Simulation summary

We ran HISS + transition-state theory with a kT/h prefactor on an unsaturated bond on a Si atom bonded to three O atoms, close to the interface of SiO2 on Si0.75Ge0.25(110) strained to match Si (4.3 Å into the amorphous SiO2 from interface 2, total charge 0, reaction: Si-H + HF → Si-F + H2) (remark: one path at one site in one model; the products have a lower arrangement; not checked against measurements) and found that its decadic logarithm of the ZPVE-corrected rate constant of the reverse reaction in s⁻¹ at 125 °C is -20.9 and its decadic logarithm of the ZPVE-corrected rate constant of the reverse reaction in s⁻¹ at 400 °C is -6.9. When the reaction Si3H8* → SiH3SiHSiH3* + H* on Si-terminated NiSi2(111) precovered with 15.6 Si per nm² (1.15 nm² cell) is calculated with optB88-vdW//rev-vdW-DF2 (remark: the same calculation in rev-vdW-DF2 missed its lab check on clean surfaces' barriers), the forward barrier E_a,fwd, referenced to the adsorbed reactant is 0.73 eV and the E_a,app (from the gas-phase reactant) is 0.19 eV. When a short-circuited NiSi2(111)/Al0.86B0.14N(0001)/NiSi2(111) capacitor with a wurtzite film and Si-terminated electrodes (thickness 8 cation planes, zigzag-ordered alloy, fluorite-type NiSi2 electrode strained to the film, abrupt single-domain model) is calculated with RPBE on r2SCAN+rVV10 geometries (remark: not checked against measurements; the electrode is strained by up to 5.8%; an electrode reconstructed), the out-of-plane internal field E_int in the film (positive if parallel to the polarization) is 3.8 MV/cm. When the hydrolysis of the Si-Si bond in SiH2(SiH3)-SiH3 (a cluster model of silicon) in aqueous solution (cluster-continuum, 1 added explicit waters, pure H2O, direct pathway without adduct intermediate) is calculated with ωB97M-V/C-PCM//B3LYP-D4 (remark: this method missed its lab check), the largest free energy barrier at 25 °C measured from the reactants or any preceding minimum is 161.5 kJ mol⁻¹ and the log10 k (Eyring, per bond, k in s⁻¹, 25 °C, pure water) is -15.5. We ran r2SCAN with semicore states on an O atom (bonded to 1 In and 3 Zn at 1.91 to 2.12 Å) (the lower in coupling of 2 such) in amorphous In-Zn oxide (In:Zn = 1:2) (defect-free, quenched sample 7) (remark: such values missed their lab check; a learned potential made the glass) and found that its ¹⁷O quadrupole coupling C_Q (eQV_zz/h) is 2.89 MHz. We ran harmonic transition-state theory on rev-vdW-DF2 on the reaction Mo(C6H6)2* → Mo(cyclo[CCHCHCHCHCH])(C6H6)* + H* on Si-terminated tetragonal MoSi2(112) precovered with 19.4 Mo per nm² (supercell area of 1.65 nm²) (remark: this method missed its lab check on clean surfaces' barriers; the barrier may be far too high, as the path may not begin at the reactant's lowest pose; the surface itself rearranges; may be too fast, as any rise to the separated fragments isn't counted) and found that its log10 of the reaction probability per incident gas molecule at 300 °C is 0.0. When an In atom (bonded to 4 O and 1 H; to 5 O without the defect; 1.80 Å from the defect) at an O vacancy with one H 2.1 Å away (charge -1; as H on metal; the missing O was bonded to 1 In and 3 Zn; the metals nearest to the vacant site are Zn at 1.6 Å, Zn at 1.9 Å, In at 2.0 Å, Zn at 2.7 Å and Zn at 3.3 Å) in amorphous In-Ga-Zn oxide (In:Ga:Zn = 3:1:1) is calculated with HSE06 on r2SCAN geometries (remark: such values missed their lab check, which had only other elements; a learned potential made the glass; it may ionize in a larger cell; metals trap two of the electrons, and in HSE06 such forms are almost never as stable as charge +1), the ¹¹⁵In quadrupolar coupling constant C_Q is -303 MHz. When the Pt(111)/wz-AlN(0001)/Pt(111) heterostructure under short-circuit conditions (8 cation planes thick, fcc Pt strained to fit the film, abrupt single-domain model, with 1 N added for each outermost cation at its top interface, polarized toward the top interface) is calculated with PBEsol with a finer k-mesh on r2SCAN+rVV10 geometries (remark: not checked against measurements; an electrode reconstructed; an electrode reconstructed in the reference capacitor; includes any change in the interface's reconstruction), the uncorrected N incorporation energy at the stoichiometric interface, referenced to N2 at 0 K is 0.99 eV per N added. When an O atom (neighbours Ga at 1.85 Å (which has 4 O), Zn at 1.87 Å (3 O), Zn at 1.95 Å (4 O); 3.61 Å from the defect) at an O vacancy holding one H (charge 0; as H on metal; the missing O was bonded to 2 Ga and 2 Zn; nearest metals Ga at 1.7 Å, Ga at 1.9 Å, Zn at 2.2 Å, Zn at 2.4 Å and Zn at 3.5 Å) in amorphous gallium-zinc oxide (1:1 Ga:Zn) is calculated with r2SCAN meta-GGA (remark: not checked against measurements; a learned potential made the glass; this form is never the stable one in HSE06), the ¹⁷O isotropic hyperfine coupling constant is -61.2 MHz, the smallest-magnitude ¹⁷O A-tensor principal component is -50.0 MHz, the principal value of A(¹⁷O) with the second-largest magnitude is -50.1 MHz and the largest-magnitude principal value of the ¹⁷O hyperfine tensor is -83.5 MHz. We ran HSE06 on r2SCAN+rVV10 geometries on a free-standing (100) slab of nonpolar orthorhombic (Pbcn) Hf0.5Zr0.5O2 with 6 cation layers (indices defined for lattice constants 4.9, 5.7, 5.2 Å, hafnium and zirconium occupying alternate planes, double-sided adsorption with 1 HF per side in a 30 Å² cell) (remark: not checked against measurements; the bare film is only metastable) and found that its average adsorption energy E_ads per HF molecule, referenced to the clean slab (negative if favourable) is -2.407 eV. When a T-phase (P4mm) KNbO3 (001) layer between two grounded Au (001) contacts (16-cation-layer film, bottom/top termination NbO2/KO, fcc-Au strained to the film lattice, abrupt monodomain model, upward polarization obtained by spontaneous switching of the downward state) is calculated with PBEsol on r2SCAN+rVV10 geometries (remark: the same calculation in HSE06 missed its lab check; sensitive to the k-mesh; a band edge is near the Fermi level in r2SCAN+rVV10, so carriers may spill into the film), the electron Schottky barrier height with polarization pointing away from the interface is 0.08 eV, the conduction-band offset from the electrode Fermi level (P toward the interface) is 1.23 eV, the φ_Bp at the interface where P points from the electrode into the film is 1.48 eV and the hole injection barrier at the electrode to which the polarization points is 0.32 eV. We ran HSE06 hybrid DFT on near-interface O interstitial in HfO2/Ge(001) (1.1 Å into the Ge from interface 1, the upper (001) face of Ge against HfO2, bonded to 2 Ge at charge +2, bonded to 1 Ge + 1 Hf at charge -2) (remark: one site in one model; includes a wider rearrangement of the stack; its rebonding leaves an atom further out short of a bond; not converged with the cell's size; its depth differs with its charge; this method missed its lab check) and found that its effective Hubbard correlation energy U of the defect at charge 0 is 1.70 eV and its effective Hubbard correlation energy U of the defect at charge -1 is -1.27 eV. We ran r2SCAN+rVV10 on oxygen replacing tellurium (O_Te) in ordered Mg0.75Cd0.25Te (P-43m, no. 215) (atomically ordered alloy) and found that its nearest-neighbour O–Mg distance, charge state +1 is 1.93 Å and its O off-site displacement, q = +1 is 0.59 Å. When an O atom (bonded to 3 In; 2.42 Å from the defect) at an O vacancy (charge 0; the missing O was bonded to 4 In; nearest metals In at 1.8 Å, In at 2.0 Å, In at 2.4 Å, In at 2.7 Å and In at 3.6 Å) in amorphous In-Ga-Zn oxide (In:Ga:Zn = 4:1:1) is calculated with HSE06 on r2SCAN geometries (remark: such values missed their lab check; a learned potential made the glass; it may ionize in a larger cell), the ¹⁷O quadrupole coupling C_Q (eQV_zz/h) is 5.82 MHz. We ran r2SCAN-D4//ωB97X-D3(BJ) on gaseous As(SMe)3 (name: tris(methanethiolato)arsine) (remark: not checked against measurements) and found that its vertical ionisation energy (VIE) is 8.04 eV, its IE_ad is 7.79 eV, its adiabatic electron affinity E_ea is 0.56 eV and its first VDE of the corresponding monoanion is 1.61 eV. We ran rev-vdW-DF2 on the reaction CH2CH(O)CCH* → CHCCH(CH)O* + H* on Rh(100) (remark: this method missed its lab check) and found that its forward barrier E_a,fwd, referenced to the adsorbed reactant is 0.48 eV.